At the r2SCAN level, an ordered alloy with Sn on 1 of 8 Al sites in AlN [P63mc] (wurtzite structure, neutral Al7SnN8 cell of symmetry P3m1, in tension along [0001], other stresses relaxed) (remark: run without spin, though a magnetic state lies lower at the highest stress; on a k-mesh that may miss the band edges) shows a calculated band gap at 11.2% tensile strain (highest occupied to lowest unoccupied level, zero if the solute adds carriers) of 0.00 eV, a calculated band gap at 11.9% tensile strain (highest occupied to lowest unoccupied level, zero if the solute adds carriers) of 0.00 eV and a calculated band gap at 12.5% tensile strain (highest occupied to lowest unoccupied level, zero if the solute adds carriers) of 0.00 eV. At the r2SCAN level, cleavage through a sheet of S on Si sites in the (111) plane of Si [Fd-3m] (1.95 S per nm² or 1 per 4 primitive cells of the plane, neutral cell, cut between atomic planes 2.36 Å apart) (remark: on a k-mesh that may miss the band edges) shows a calculated Eg with the two halves rigidly pulled apart by 0.25 Å of 0.67 eV, a calculated Eg with the two halves rigidly pulled apart by 0.45 Å of 0.54 eV, a calculated Eg with the two halves rigidly pulled apart by 0.54 Å of 0.48 eV, a calculated Eg with the two halves rigidly pulled apart by 0.65 Å of 0.40 eV, a calculated Eg with the two halves rigidly pulled apart by 0.9 Å of 0.20 eV and a calculated Eg with the two halves rigidly pulled apart by 1.4 Å of 0.00 eV. According to HSE06, the (110) twin boundary in β-Ga2O3 (remark: from thin grains and few k-points, so it can be tenths of an eV off; a lower structure may exist) has a calculated Eg of 3.97 eV, an energy of the highest occupied state relative to the bulk valence-band top of 0.16 eV and a lowest unoccupied level minus the bulk CBM of -0.03 eV. At the r2SCAN level, gallium arsenide [F-43m, No. 216] (under [210] uniaxial tensile stress) (remark: on a k-mesh that may miss the band edges) shows a calculated bandgap under a tensile strain of 27.5% of 0.00 eV and a calculated bandgap under a tensile strain of 30% of 0.00 eV. At the HSE06 on r2SCAN geometries level, germanium [Fd-3m, No. 227] (strained along the (111) plane normal, no lateral cell relaxation) (remark: on a coarse k-mesh that may miss the band edges) shows a band gap at the r2SCAN maximum stress of 0.00 eV. According to r2SCAN, carbon [Fd-3m, No. 227] ((111)[11-2] shear at a constant hydrostatic pressure of 8 GPa, other stress components relaxed, stress and strain relative to the hydrostatic state) (remark: on a coarse k-mesh that may miss the band edges) has a band gap at the r2SCAN maximum stress of 0.00 eV. According to HSE06 on r2SCAN geometries, an ordered alloy formed by replacing 1 out of every 8 Ga atoms with Cd in gallium nitride [P63mc, No. 186] (WZ structure, P3m1 Ga7CdN8 cell, charge state q = 0, (10-10)[-12-10] shear loading, other σij = 0) (remark: on a coarse k-mesh that may miss the band edges) has an E_LUMO − E_HOMO at the r²SCAN σ_max (0 in case of carrier doping by the impurity) of 0.00 eV. At the HSE06 on r2SCAN geometries level, hafnium oxide [P21/c, No. 14] (baddeleyite cell with a < b < c and β = 100°, uniaxially strained normal to the (010) plane at fixed in-plane lattice parameters) (remark: on a coarse k-mesh that may miss the band edges) shows a band gap at the r2SCAN maximum stress of 5.64 eV. At the r2SCAN level, (110) cleavage through a layer of interstitial H in indium phosphide [F-43m, No. 216] (4.05 H nm⁻² = 1 H per 2D primitive cell, cell charge q = 0, layer spacing d = 2.09 Å at the cut, both sides (In + P)-terminated) (remark: on a k-mesh that may miss the band edges) shows a calculated Eg with the two halves rigidly pulled apart by 0.25 Å of 0.00 eV, a calculated Eg with the two halves rigidly pulled apart by 0.45 Å of 0.00 eV, a calculated Eg with the two halves rigidly pulled apart by 0.55 Å of 0.00 eV, a calculated Eg with the two halves rigidly pulled apart by 0.65 Å of 0.00 eV, a calculated Eg with the two halves rigidly pulled apart by 0.9 Å of 0.00 eV and a calculated Eg with the two halves rigidly pulled apart by 1.4 Å of 0.00 eV. According to r2SCAN, silicon carbide [P63mc, No. 186] (4H, relaxed (pure) shear in the (0001)[2-1-10] system) (remark: on a coarse k-mesh that may miss the band edges) has a band gap at the r2SCAN maximum stress of 0.00 eV.